Computed values

BeCdGe2As4 (space group I-4, #82) (-1% uniaxial strain along [001]) was studied in PET-OMat-S (machine-learned potential), where its volume equals 23.2 Å³/atom.

Within LDA, RbAu2PSe4 (space group I222, #23) (at 1.5 GPa) is found to have a volume of 24.8 Å³/atom.